Crystal, Space group, System, Method, DFT formation energy E_form (BEEF-vdW) [eV per atom], Standard deviation σ_BEEF of the formation energy E_f [eV per atom], Spread in the energy relative to the mixture of competing phases [meV per atom], Fraction of the ensemble in which it is lower in energy than the mixture of competing phases [%]
BaCu2Te2, Pnma, compare: mixture, BEEF-vdW, -0.752, 0.103, 38, 22
RbGd2H2S2, No. 166, compare: mixture, BEEF-vdW, -1.328, 0.131, 4, 0.00
L21 Au2HfIn, -, compare: mixture, BEEF-vdW, -0.322, 0.146, 43, 24
NiGa2, I4/mmm, compare: mixture, BEEF-vdW, -0.297, 0.075, 8, 6